Calculated properties

rev-vdW-DF2 predicts that CH$_3$CH* + O* → CH$_2$CH* + OH* on Ru(0001) has a C-H distance in the transition state (breaking bond) of 1.43 Å, a H-O distance in the transition state (forming bond) of 1.33 Å, a magnitude of the transition state's imaginary frequency (rigid slab) of 1541 cm-1, a net Bader charge on the adsorbate in the transition state of -1.10 e and a zero-point correction to the forward barrier of -0.15 eV.

rev-vdW-DF2 predicts that CH$_3$CHCHC* dissociation to CH$_2$CHCHC* + H* on the (110) face of the γ phase of TiAl, Al-terminated has a C-H distance in the transition state (breaking bond) of 1.55 Å, a magnitude of the transition state's imaginary frequency (rigid slab) of 1306 cm-1, a net Bader charge on the adsorbate in the transition state of -2.46 e and a zero-point correction to the forward barrier of -0.18 eV.

rev-vdW-DF2 predicts that the reaction Pt(acac)* → Pt(CH3C(O)CHC(CH2)O)* + H* on Pt(111) (acac: acetylacetonate) has a C-H distance in the transition state (breaking bond) of 1.45 Å, a magnitude of the transition state's imaginary frequency (rigid slab) of 859 cm-1, a net Bader charge on the adsorbate in the transition state of 0.23 e and a zero-point correction to the forward barrier of -0.18 eV.

rev-vdW-DF2 gives H atom transfer from adsorbed CH$_3$O to the Si-terminated (112) surface of tetragonal MoSi$_2$, leaving HCHO* a C-H distance in the transition state (breaking bond) of 2.00 Å, a magnitude of the transition state's imaginary frequency (rigid slab) of 561 cm-1, a net Bader charge on the adsorbate in the transition state of -0.92 e and a zero-point correction to the forward barrier of -0.19 eV.

rev-vdW-DF2 gives the reaction Mo((CH3)3CN)2(N(CH3)2)2* → Mo(CH3C(CH2)(CH3)N)((CH3)3CN)(N(CH3)2)2* + H* on Mo(110) precovered with 2.3 (CH3)3CN per nm² (1.75 nm² surface supercell) a C-H distance in the transition state (breaking bond) of 1.55 Å, a magnitude of the transition state's imaginary frequency (rigid slab) of 1110 cm-1, a net Bader charge on the adsorbate in the transition state of -1.47 e and a zero-point correction to the forward barrier of -0.17 eV.

rev-vdW-DF2 gives *CH3C(C)N → *CH2C(C)N + *H on Al3Ta(110) (Al-terminated) a C-H distance in the transition state (breaking bond) of 1.80 Å, a magnitude of the transition state's imaginary frequency (rigid slab) of 1051 cm-1, a net Bader charge on the adsorbate in the transition state of -3.75 e and a zero-point correction to the forward barrier of -0.19 eV.

rev-vdW-DF2 gives CH$_2$C(O)CH$_2$O(a) → CH$_2$C(O)CHO(a) + H(a) on the Cu(111) facet a C-H distance in the transition state (breaking bond) of 1.63 Å, a magnitude of the transition state's imaginary frequency (rigid slab) of 818 cm-1, a net Bader charge on the adsorbate in the transition state of -1.02 e and a zero-point correction to the forward barrier of -0.20 eV.

rev-vdW-DF2 predicts that the reaction CH3CHNHCH3* → CH3CNHCH3* + H* on Ni-terminated δ-Ni2Si(100) (axes b < a < c) has a C-H distance in the transition state (breaking bond) of 1.58 Å, a magnitude of the transition state's imaginary frequency (rigid slab) of 811 cm-1, a net Bader charge on the adsorbate in the transition state of 0.11 e and a zero-point correction to the forward barrier of -0.21 eV.

rev-vdW-DF2 predicts that the reaction Rh(cod)* → Rh(cyclo[CCH2CH2CHCHCH2CH2CH])* + H* on Rh(211) (cod: 1,5-cyclooctadiene) has a C-H distance in the transition state (breaking bond) of 1.50 Å, a magnitude of the transition state's imaginary frequency (rigid slab) of 737 cm-1, a net Bader charge on the adsorbate in the transition state of 0.10 e and a zero-point correction to the forward barrier of -0.15 eV.

rev-vdW-DF2 gives the reaction CH* → C* + H* on Si-terminated NbSi$_2$(10$\bar{1}$2) a C-H distance in the transition state (breaking bond) of 1.64 Å, a magnitude of the transition state's imaginary frequency (rigid slab) of 1146 cm-1, a net Bader charge on the adsorbate in the transition state of -1.72 e and a zero-point correction to the forward barrier of -0.15 eV.

rev-vdW-DF2 predicts that the reaction CHC* → C2* + H* on Ru/Si-terminated CsCl-type RuSi(110) (remark: the surface itself rearranges) has a C-H distance in the transition state (breaking bond) of 1.50 Å, a magnitude of the transition state's imaginary frequency (rigid slab) of 878 cm-1, a net Bader charge on the adsorbate in the transition state of -1.82 e and a zero-point correction to the forward barrier of -0.13 eV.

rev-vdW-DF2 gives cyclo[C(CH$_3$)CH$_2$CH$_2$CH$_2$CH]* → cyclo[C(CH$_3$)CH$_2$CH$_2$CHCH]* + H* on Ir(111) a C-H distance in the transition state (breaking bond) of 1.50 Å, a magnitude of the transition state's imaginary frequency (rigid slab) of 691 cm-1, a net Bader charge on the adsorbate in the transition state of -0.03 e and a zero-point correction to the forward barrier of -0.13 eV.

rev-vdW-DF2 gives the surface dissociation step Ir(CH$_2$CHCH$_2$)(CO)$_3$* + * → Ir(CH$_2$CHCH)(CO)$_3$* + H* on Al/Ir-terminated IrAl(110) a C-H distance in the transition state (breaking bond) of 1.52 Å, a magnitude of the transition state's imaginary frequency (rigid slab) of 860 cm-1, a net Bader charge on the adsorbate in the transition state of -1.30 e and a zero-point correction to the forward barrier of -0.19 eV.

rev-vdW-DF2 predicts that the decomposition of CH$_3$C* to CH$_2$C* and H* on the Sc/Si-terminated (010) surface of ScSi indexed with c < a < b has a C-H distance in the transition state (breaking bond) of 1.95 Å, a magnitude of the transition state's imaginary frequency (rigid slab) of 543 cm-1, a net Bader charge on the adsorbate in the transition state of -1.89 e and a zero-point correction to the forward barrier of -0.18 eV.

rev-vdW-DF2 predicts that CH$_3$CH$_2$OH(a) → CH$_2$CH$_2$OH(a) + H(a) on the Co(0001) facet has a C-H distance in the transition state (breaking bond) of 1.55 Å, a magnitude of the transition state's imaginary frequency (rigid slab) of 918 cm-1, a net Bader charge on the adsorbate in the transition state of -0.23 e and a zero-point correction to the forward barrier of -0.16 eV.

rev-vdW-DF2 predicts that the reaction Co(iPr-dad)2* → Co(CH3CH(CH3)NCHCHNC(CH3)CH3)(iPr-dad)* + H* on Al/Co-terminated CoAl(110) (iPr-dad: 1,4-diisopropyl-1,4-diazabutadiene) (remark: the program warned about an electronic state) has a C-H distance in the transition state (breaking bond) of 1.57 Å, a magnitude of the transition state's imaginary frequency (rigid slab) of 334 cm-1, a net Bader charge on the adsorbate in the transition state of -0.86 e and a zero-point correction to the forward barrier of -0.11 eV.